DFT results

Q: What does DFT (r2SCAN) give for hexagonal YbIn₂ in P6₃/mmc?
A: The closest In–In contact distance is 2.91 Å and the shortest Yb–In bond length is 3.22 Å.

Task: estimate the r2SCAN+rVV10 result for trigonal HfP₂O₆F₂ in P-3m1.
Answer: shortest P–O bond length 1.51 Å, shortest P–F bond length 1.55 Å and shortest Hf–O bond length 2.05 Å

Q: What does DFT (r2SCAN) give for Lu₂CdS₄ thiospinel?
A: The shortest Cd–S bond length is 2.55 Å and the shortest Lu–S bond length is 2.68 Å.

Task: estimate the r2SCAN+U result for orthorhombic Sr₃CuFe₂O₈ in Pmm2.
Answer: shortest Cu–O bond length 1.85 Å, shortest Fe–O bond length 1.88 Å and shortest Sr–O bond length 2.65 Å

Task: estimate the r2SCAN+U result for NiV2O6 in C2/m.
Answer: shortest V–O bond length 1.66 Å and shortest Ni–O bond length 1.97 Å

Q: What does DFT (r2SCAN) give for monoclinic CuPdF₄ in P2₁/c?
A: The shortest Cu–F bond length is 1.88 Å and the shortest Pd–F bond length is 1.97 Å.

Q: What does DFT (r2SCAN) give for hexagonal SrGdSi₄N₇ in P6₃mc?
A: The shortest Si–N bond length is 1.70 Å, the shortest Gd–N bond length is 2.33 Å and the shortest Sr–N bond length is 2.93 Å.

Q: What does DFT (r2SCAN) give for rhombohedral W₃Mn₂₀C₆ in R-3m?
A: The shortest Mn–C bond length is 2.01 Å and the shortest W–Mn bond length is 2.48 Å.

Task: estimate the DFT (r2SCAN) result for tetragonal CaAg₂ZrF₈ in I-4.
Answer: shortest Zr–F bond length 2.11 Å, shortest Ag–F bond length 2.29 Å and shortest Ca–F bond length 2.36 Å

Task: estimate the r2SCAN+rVV10 result for monoclinic Tl₂MnHf₂Se₆ in C2/m.
Answer: shortest Hf–Se bond length 2.67 Å, shortest Mn–Se bond length 2.71 Å and shortest Tl–Se bond length 3.23 Å

Q: What does r2SCAN+U give for monoclinic LiCoF₄ in P2₁/c?
A: The shortest Co–F bond length is 1.83 Å and the shortest Li–F bond length is 2.00 Å.

Q: What does r2SCAN+U give for NbV2O6 in P1?
A: The shortest V–O bond length is 1.72 Å and the shortest Nb–O bond length is 1.82 Å.

Q: What does DFT (r2SCAN) give for rhombohedral Sc₄HfN₄ in R-3m?
A: The shortest Sc–N bond length is 2.18 Å and the shortest Hf–N bond length is 2.24 Å.

Q: What does r2SCAN+U+rVV10 give for trigonal CoRe₂O₈ in P-3m1?
A: The shortest Re–O bond length is 1.71 Å and the shortest Co–O bond length is 2.04 Å.

Task: estimate the r2SCAN+rVV10 result for tetragonal YBi₂Cu₂O₄Se₂ in I4/mmm.
Answer: shortest Bi–O bond length 2.22 Å, shortest Y–O bond length 2.37 Å and shortest Cu–Se bond length 2.44 Å

Task: estimate the DFT (r2SCAN) result for SrMn2As2 in I4/mmm.
Answer: shortest Mn–As bond length 2.54 Å and shortest Sr–As bond length 3.38 Å

Q: What does r2SCAN+rVV10 give for tetragonal AgAlGeTe₄ in I-4?
A: The shortest Ge–Te bond length is 2.61 Å, the shortest Al–Te bond length is 2.64 Å and the shortest Ag–Te bond length is 2.78 Å.

Task: estimate the r2SCAN+U result for rhombohedral MgNiTi₂O₆ in R3.
Answer: shortest Ti–O bond length 1.87 Å, shortest Mg–O bond length 2.04 Å and shortest Ni–O bond length 2.06 Å

Q: What does r2SCAN+U give for trigonal CaMgCoF₆ in P-31c?
A: The shortest Mg–F bond length is 1.98 Å, the shortest Co–F bond length is 2.04 Å and the shortest Ca–F bond length is 2.28 Å.

Task: estimate the DFT (r2SCAN) result for olivine-type Tm₂ZnS₄.
Answer: shortest Zn–S bond length 2.28 Å and shortest Tm–S bond length 2.67 Å

Task: estimate the DFT (r2SCAN) result for triclinic La₄Cu₆MnS₁₀ in P-1.
Answer: shortest Cu–S bond length 2.26 Å, shortest Mn–S bond length 2.56 Å and shortest La–S bond length 2.88 Å

Task: estimate the DFT (r2SCAN) result for monoclinic Cu₂MgSiSeS₃ in Cm.
Answer: shortest Si–S bond length 2.15 Å, shortest Si–Se bond length 2.28 Å, shortest Cu–S bond length 2.29 Å and shortest Mg–S bond length 2.46 Å

Q: What does DFT (r2SCAN) give for tetragonal LaOTeSe₂ in P4/nmm?
A: The shortest La–O bond length is 2.41 Å and the shortest Te–Se bond length is 2.55 Å.

Q: What does DFT (r2SCAN) give for orthorhombic BiCuSCl₂ in Cmcm?
A: The shortest Cu–S bond length is 2.27 Å, the shortest Bi–S bond length is 2.70 Å and the shortest Bi–Cl bond length is 2.74 Å.

Task: estimate the r2SCAN+rVV10 result for orthorhombic Cu₂HgSnSe₄ in Pmn2₁.
Answer: shortest Cu–Se bond length 2.39 Å, shortest Sn–Se bond length 2.57 Å and shortest Hg–Se bond length 2.66 Å

Task: estimate the DFT (r2SCAN) result for trigonal BaHfV₂O₈ in P-3m1.
Answer: shortest V–O bond length 1.64 Å, shortest Hf–O bond length 2.06 Å and shortest Ba–O bond length 2.84 Å

Q: What does DFT (r2SCAN) give for spinel CuAl₅S₈?
A: The shortest Cu–S bond length is 2.27 Å and the shortest Al–S bond length is 2.30 Å.

Q: What does DFT (r2SCAN) give for tetragonal EuAgSeF in P4/nmm?
A: The shortest Eu–F bond length is 2.50 Å and the shortest Ag–Se bond length is 2.79 Å.

Q: What does DFT (r2SCAN) give for orthorhombic BaTiO₃ in Amm2?
A: The shortest Ti–O bond length is 1.85 Å and the shortest Ba–O bond length is 2.77 Å.

Q: What does DFT (r2SCAN) give for double perovskite Sr₂MgUO₆?
A: The shortest U–O bond length is 2.08 Å, the shortest Mg–O bond length is 2.11 Å and the shortest Sr–O bond length is 2.52 Å.

Q: What does DFT (r2SCAN) give for tetragonal Co₂FeGa in P4/mmm?
A: The shortest Co–Fe bond length is 2.46 Å and the shortest Co–Ga bond length is 2.46 Å.

Task: estimate the r2SCAN+U result for orthorhombic BaMn₃(PO₄)₃ in Imma.
Answer: shortest P–O bond length 1.52 Å, shortest Mn–O bond length 1.97 Å and shortest Ba–O bond length 2.74 Å